DFT results

At the DFT-PBEsol level, Ag_Cu in Mg4AuCu (No. 97) (1 of 4 replaced) shows an electronic density of states near the Fermi level (within about 0.4 eV) of 0.360 states/eV per atom. At the DFT-r2SCAN level, Lu_Pd in TiPd2 (No. 139) (1 of 18 replaced) shows a lattice constant a of 3.252 Å, a c-axis lattice parameter of 8.864 Å, an average distance from the dopant site to its 14 nearest neighbors of 2.956 Å and a per-atom volume change ΔV/V0 of 2.636 %. At the DFT-PBEsol level, WRuCu2 (P4/mmm) shows an electronic density of states near the Fermi level (within about 0.4 eV) of 0.709 states/eV per atom, a VRH shear modulus G of 75.66 GPa, an isotropic Young's modulus in the Voigt–Reuss–Hill (VRH) scheme of 206.0 GPa, an elastic tensor component C11 of 338.5 GPa, an elastic tensor component C12 of 255.1 GPa and an elastic tensor component C13 of 200.6 GPa. According to DFT (LDA), In_Hg (site 1 of 3) in CdHgTe2 (No. 6) (1 of 6 replaced) (remark: doubtful: it includes the strain energy of another functional's geometry) has a substitutional energy of 0.28 eV.